[HSE06-D3(BJ)//r²SCAN+rVV10] α-cristobalite SiO2(101) with single silanols (one OH per surface Si) at 4.9 per nm², reaction O-GaMe2* + NH3 → O-GaMe(NH2)* + CH4 (co-reactant's ligand exchange; following O-H* + GaMe3 → O-GaMe2* + CH4; the grafted Ga is bonded to one O and one OH of the surface), 1.63 nm² cell (remark: not checked against measurements): adsorption energy of the reactant before it reacts (negative values mean binding) = -1.06 eV, reaction energy from separated reactants to separated products = -0.36 eV, E_rxn at the most stable site found (separated products vs. separated reactants) = -0.76 eV, energy of the adsorbed products relative to the separated reactants, before desorption = -0.52 eV, desorption energy of the volatile product = 0.16 eV
[ωB97M-V//ωB97X-D3(BJ)] gaseous FeBr(CO)3⁺, quintet, cation of: bromotricarbonyliron: relative electronic energy of the triplet (quintet = 0) = 0.43 eV
[r²SCAN+rVV10 on rev-vdW-DF2 geometries] β-Si3N4(0001) surface with 6.0 OH/nm² and 6.0 NH/nm², ordered monolayer of the silanetriol C12H12O3Si (O-H* + R-Si(OH)3 → O-Si(OH)2R* + H2O, R = biphenyl-4-yl), 4 molecules per nm², 2 per cell (remark: this kind of calculation missed its lab check; such changes were mostly too negative; the silanes aren't cross-linked): vacuum level shift ΔE_vac on coating, excluding band bending = -2.34 eV
[vdW-DF2] COS/NiAl(110), clean surface, coverage 1.08 per nm², intact (remark: at best metastable, as a reacted form is lower in r2SCAN+rVV10): shortest interfacial C-Ni bond, adsorbate C to substrate Ni = 1.93 Å
[r²SCAN+rVV10] polar orthorhombic (Pca21) ZrO2 with Y on 6.25% of the cation sites, Sc on 6.25% of the cation sites and compensating vacancies on 3.12% of the O sites, stress-free, one quasi-random Zr28Y2Sc2O62 cell, uniform polarization reversal with oxygen crossing the cation planes, through Pbcm (remark: this method missed its lab check; a more distorted form of the stress-free polar phase is lower; real films switch at far lower fields): intrinsic coercive field from the maximum slope of the switching path, forward = 16.6 MV/cm, intrinsic switching field from the maximum slope of the energy path, backward = 16.6 MV/cm
[r²SCAN-D4//rev-vdW-DF2] solid Al(C9H19N)(C3HF6O)3 (C9H19N has SMILES CC1(C)CCCC(C)(C)N1, C3HF6O has SMILES [O-]C(C(F)(F)F)C(F)(F)F), molecular crystal, space group P21/c, 4 formula units per primitive cell, hypothetical packing copied from the In analogue (remark: the same calculation in rev-vdW-DF2 missed its lab check on differences between like compounds): energy of sublimation in the static-lattice approximation = 123.4 kJ/mol, approximate solid-to-gas enthalpy change at 298 K (static energy change − 2RT) = 118.4 kJ/mol, DFT-D4 dispersion term in the electronic sublimation energy = 72.9 kJ/mol
[PBEsol on rescaled r²SCAN geometries] Mo (Im-3m, cubic), suspended (100)-oriented film, 1.1 nm in thickness,, 7 atomic layers, with 10.1 N atoms/nm² adsorbed in an ordered layer on the top face: density of states at the Fermi energy per conductor atom = 0.898 states/(eV atom)
[r2SCAN] HfO2 with the monoclinic P21/c structure, Er acceptors on 18.8% of the cation sublattice, O-site vacancies (4.69%) providing charge compensation, stress-free, one quasi-random Hf26Er6O61 cell: εr^S (static, mean) = 16.9, lowest principal static κ at fixed strain = 15.1, second-largest principal static permittivity at constant strain = 17.4, largest eigenvalue of the static dielectric tensor at fixed strain = 18.4
[r²SCAN + Boltzmann transport with a constant mean free path] Ga2H2Sr (P-3m1, trigonal), r2SCAN structure (remark: not checked against measurements; its Fermi surface is small, so slight doping could change this greatly): orbital contribution to the transverse MR ratio (3-axis avg., B·λ = 100 T·nm) = 3.3 %, orbital contribution to the transverse MR ratio (3-axis avg., B·λ = 1000 T·nm) = 170 %, relative resistivity change from orbital motion in a longitudinal magnetic field, averaged over three axes at Bℓ = 100 T nm = 0.91 %, relative resistivity change from orbital motion in a longitudinal magnetic field, averaged over three axes at Bℓ = 1000 T nm = 24 %
[PBE0-D3(BJ)//ωB97X-D3(BJ)] ion-pair production in the gas phase (e + TeCl4 → TeCl3⁺ + Cl⁻ + e) (remark: not checked against measurements): thermochemical threshold Eth(0 K) = 6.81 eV
[ωB97M-V/SMD//B3LYP-D4] aqueous cleavage of the Ge-Si bond of Ge(OSiH3)2(SiH3)-SiH3 (a cluster model of SiGe under its native oxide) by water, 3 further explicit waters, in pure water, direct path with no adduct (remark: this method missed its lab check; ωB97M-V's barriers for Ge and SiGe are far above those from measured etch rates): largest free energy barrier at 25 °C measured from the reactants or any preceding minimum = 157.9 kJ/mol, common logarithm of the transition-state theory (TST) rate per bond per second in pure water at 25 °C = -14.9
[r2SCAN] c-AsB, tin at the arsenic position: number of unpaired electrons in the 0 charge state = 1, number of unpaired electrons in the -1 charge state = 0.0, m_loc(Sn), q = 0, PAW-sphere projection = 0.09 μB